First-principles data

BaCe2FeS5 [I4/mcm, tetragonal] by DFT-r2SCAN → Ce atomic magnetic moment μ(Ce) 1.00 Bohr magnetons, Fe atomic magnetic moment μ(Fe) 3.20 Bohr magnetons
La2AcPuO8 [P2/m, monoclinic] by r2SCAN+U → Pu atomic magnetic moment μ(Pu) 1.26 Bohr magnetons
KAgPuBr6 [P-31c, trigonal] by r2SCAN+U → Pu atomic magnetic moment μ(Pu) 4.07 Bohr magnetons, Br atomic magnetic moment μ(Br) -0.04 Bohr magnetons
RhF4 [Fdd2] by DFT-r2SCAN → Rh atomic magnetic moment μ(Rh) 0.51 Bohr magnetons
Ti2TaSb [P4/mmm, tetragonal] by DFT-r2SCAN → Ti atomic magnetic moment μ(Ti) 0.12 Bohr magnetons
Fr3NbF7 [Cm] by DFT-r2SCAN → Nb atomic magnetic moment μ(Nb) 0.51 Bohr magnetons
Tl3Np3PuSe8 [R-3m] by r2SCAN+rVV10 → Np atomic magnetic moment μ(Np) 3.54 Bohr magnetons, Pu atomic magnetic moment μ(Pu) 4.76 Bohr magnetons
EuCu3Se3 [R-3, rhombohedral] by DFT-r2SCAN → Eu atomic magnetic moment μ(Eu) 6.64 Bohr magnetons, Cu atomic magnetic moment μ(Cu) -0.07 Bohr magnetons, Se atomic magnetic moment μ(Se) -0.06 Bohr magnetons
ZnMnCr2O6 [R3, rhombohedral] by r2SCAN+U → Mn atomic magnetic moment μ(Mn) 2.79 Bohr magnetons
NbVFe2 [P4/mmm, tetragonal] by DFT-r2SCAN → Nb atomic magnetic moment μ(Nb) -0.25 Bohr magnetons, V atomic magnetic moment μ(V) -1.33 Bohr magnetons, Fe atomic magnetic moment μ(Fe) 2.27 Bohr magnetons
Ce3Tl [Pm-3m, cubic] by DFT-r2SCAN → Ce atomic magnetic moment μ(Ce) 1.39 Bohr magnetons, Tl atomic magnetic moment μ(Tl) -0.13 Bohr magnetons
VCr7 [I4/mmm] by DFT-r2SCAN → V atomic magnetic moment μ(V) -1.65 Bohr magnetons